DFT results

Compound	Symmetry	Method	Remark	Result
LaPdP	P6$_3$/mmc, no. 194	WC	without LO-TO splitting	top zone-centre optical mode 290 cm⁻¹
ZnInAsSe	R3m, no. 160	DFT-r2SCAN	-	calculated band gap 0.61 eV